{"formula": "rutile SnO2", "sg": "P42/mnm", "case": "O_i, growth conditions most conducive to defect formation", "xc": "r2SCAN with HSE06 band edges", "defect formation energy ΔHD,q (q = +2, EF = EV) [eV]": 2.74, "defect formation energy ΔHD,q (q = +1, EF = EV) [eV]": 2.94, "defect formation energy ΔHD,q (q = 0, EF = EV) [eV]": 3.71, "defect formation energy ΔHD,q (q = -1, EF = EV) [eV]": 6.96, "defect formation energy ΔHD,q (q = -2, EF = EV) [eV]": 10.18}
{"formula": "NaSm3SiS7(10-10) slab", "sg": "P63", "case": "outermost layer S, subsurface S and Sm, from the bulk band edges", "xc": "HSE06", "remark": "4f levels left out", "E_vac − E_CBM [eV]": 3.58}
{"formula": "Lu2Si2O7", "sg": "C2/m", "case": "O_i", "xc": "DD-RSH-CAM", "double acceptor level (1−/2−) above Ev [eV]": 4.34, "double acceptor level (1−/2−) below Ec [eV]": 4.20}
{"formula": "Ge1−xSnx (x = 0.5)", "sg": "Fd-3m", "case": "random alloy", "xc": "r²SCAN", "formation enthalpy [eV/atom]": 0.05}
{"formula": "CaBi2O4", "sg": "C2/m", "case": "Pb_Bi", "xc": "r2SCAN with HSE06 band edges", "number of singly occupied orbitals in the +1 charge state": 0.00, "number of singly occupied orbitals in the 0 charge state": 1, "number of singly occupied orbitals in the -1 charge state": 0.00}
{"formula": "Y3MnAlS7", "sg": "P63", "case": "(12-30) surface, ending in 2 S over S", "xc": "r²SCAN", "surface energy per unit area [J/m^2]": 0.73}
{"formula": "parascandolaite (KMgF3)", "case": "Al_Mg, growth conditions most conducive to defect formation", "xc": "r2SCAN with HSE06 band edges", "remark": "further charges may be stable", "defect formation energy ΔHD,q (q = +1, EF = EV) [eV]": -6.30, "defect formation energy ΔHD,q (q = -1, EF = EV) [eV]": 12.65}
{"formula": "C", "sg": "Fd-3m", "case": "S_C-C_i associate", "xc": "HSE06", "remark": "the host may rearrange around S_C–C_i(-1)", "association energy (isolated defects minus complex) for EF at the CBM [eV]": 5.48}
{"formula": "YVxP1−xO4 (x = 0.75)", "sg": "I41/amd", "case": "random alloy", "xc": "HSE06", "calculated bandgap energy [eV]": 4.60}
{"formula": "CsTaH2Cl8", "sg": "P-1", "xc": "r2SCAN+rVV10", "volume [Å³/atom]": 25.0}
{"formula": "Ga4SiO8", "sg": "C2/m", "case": "interstitial O", "xc": "r2SCAN with HSE06 band edges", "donor level (1+/0) above Ev [eV]": 1.80, "donor level (1+/0) below Ec [eV]": 2.79, "transition level (0/2−) above Ev [eV]": 2.12, "transition level (0/2−) below Ec [eV]": 2.48}
{"formula": "LaY7O12(011) slab", "sg": "I212121", "case": "outermost layer YO3, subsurface 2 Y, from the bulk band edges", "xc": "r²SCAN", "E_vac − E_CBM [eV]": 0.73}